{"formula": "Y₅Bi₄Se", "sg": "I4/m", "xc": "r2SCAN+rVV10", "states at the Fermi level [per eV per atom]": 0.23}
{"formula": "Sr₄BiAs₂", "sg": "I4̄2d", "xc": "r2SCAN+rVV10", "states at the Fermi level [per eV per atom]": 0.81}
{"formula": "Y₂CuGe₂", "sg": "C2/m", "xc": "r²SCAN", "states at the Fermi level [per eV per atom]": 0.42}
{"formula": "WCr₈", "sg": "I4/mmm", "xc": "r²SCAN", "states at the Fermi level [per eV per atom]": 0.15}
{"formula": "CeRu₄Sn₆", "sg": "I4̄2m", "xc": "r²SCAN", "states at the Fermi level [per eV per atom]": 0.46}
{"formula": "MgZnRhO4", "sg": "Imma", "xc": "r²SCAN", "states at the Fermi level [per eV per atom]": 0.13}
{"formula": "MgTiNi₂Sn₂", "sg": "R3m", "xc": "r²SCAN", "states at the Fermi level [per eV per atom]": 0.68}
{"formula": "Fe₂Pt₅Ge", "sg": "Pbam", "xc": "r²SCAN", "states at the Fermi level [per eV per atom]": 0.57}
{"formula": "Ca₂AuGe₃", "sg": "Fddd", "xc": "r²SCAN", "states at the Fermi level [per eV per atom]": 0.15}
{"formula": "Ba3Sr3AgZn2", "sg": "P-62m", "xc": "r²SCAN", "states at the Fermi level [per eV per atom]": 0.80}
{"formula": "Tl₃Ce₂VSe₆", "sg": "C2/m", "xc": "r2SCAN+rVV10", "states at the Fermi level [per eV per atom]": 1.05}
{"formula": "HfPd₆Cu₅", "sg": "Cmmm", "xc": "r²SCAN", "states at the Fermi level [per eV per atom]": 0.32}
{"formula": "ErRu₂P₂", "sg": "I4/mmm", "xc": "r²SCAN", "states at the Fermi level [per eV per atom]": 0.36}
{"formula": "Zr11Co4In9", "sg": "Cmmm", "xc": "r²SCAN", "states at the Fermi level [per eV per atom]": 0.40}
{"formula": "MoNiPdPt", "sg": "P4mm", "xc": "r²SCAN", "states at the Fermi level [per eV per atom]": 0.71}
{"formula": "Ti₃IrAl₂C", "sg": "Fd3̄m", "xc": "r²SCAN", "states at the Fermi level [per eV per atom]": 0.57}
{"formula": "In₃GaBi₄", "sg": "P4̄3m", "xc": "r2SCAN+rVV10", "states at the Fermi level [per eV per atom]": 0.55}
{"formula": "NbV₃Ru₂", "sg": "Cmmm", "xc": "r²SCAN", "states at the Fermi level [per eV per atom]": 0.55}
{"formula": "Cu₁₅Zn", "sg": "P4/mmm", "xc": "r²SCAN", "states at the Fermi level [per eV per atom]": 0.29}
{"formula": "HfNi4Zn", "sg": "F-43m", "xc": "r²SCAN", "states at the Fermi level [per eV per atom]": 0.69}
{"formula": "La3Au2Al4", "sg": "C2/m", "xc": "r²SCAN", "states at the Fermi level [per eV per atom]": 0.74}
{"formula": "W₅As₄", "sg": "I4/m", "xc": "r²SCAN", "states at the Fermi level [per eV per atom]": 0.34}
{"formula": "Zr2AuGa2", "sg": "C2/m", "xc": "r²SCAN", "states at the Fermi level [per eV per atom]": 0.35}
{"formula": "Y₄CoAg₃", "sg": "P4/mmm", "xc": "r²SCAN", "states at the Fermi level [per eV per atom]": 0.66}
{"formula": "Y₄CuAl₁₂", "sg": "Im3̄m", "xc": "r²SCAN", "states at the Fermi level [per eV per atom]": 0.31}
{"formula": "Ni₃AlSi₂", "sg": "P3̄m1", "xc": "r²SCAN", "states at the Fermi level [per eV per atom]": 0.22}
{"formula": "MnCu₄In", "sg": "P6₃mc", "xc": "r²SCAN", "states at the Fermi level [per eV per atom]": 0.27}
{"formula": "Rh₄CuAl₃", "sg": "Pmmm", "xc": "r²SCAN", "states at the Fermi level [per eV per atom]": 0.43}
{"formula": "La₃Au₂Sb₃", "sg": "P6₃/mmc", "xc": "r2SCAN+rVV10", "states at the Fermi level [per eV per atom]": 0.072}
{"formula": "Rh₇Al₃", "sg": "C2/m", "xc": "r²SCAN", "states at the Fermi level [per eV per atom]": 0.61}
{"formula": "HfTi₄In₅", "sg": "P4/mmm", "xc": "r²SCAN", "states at the Fermi level [per eV per atom]": 0.50}
{"formula": "Ca₂Sc₃Bi₄", "sg": "P2₁/c", "xc": "r2SCAN+rVV10", "states at the Fermi level [per eV per atom]": 0.41}